atomic N adsorbed on Mo(110) precovered with 10.7 CO per nm² (1.12 nm² cell) was studied in rev-vdW-DF2, where its shortest N–Mo bond length between adsorbate and surface equals 1.95 Å.